DFT results

r2SCAN predicts that diffusion of interstitial boron in rhodium metal (Fm-3m, no. 225) (rate-limiting transition state for 3D diffusion, B adjacent to 4 Rh) has a minimum B-Rh distance of 1.89 Å, a B offset from the nearest ideal Rh position of 1.60 Å and a boron hopping distance of 1.64 Å.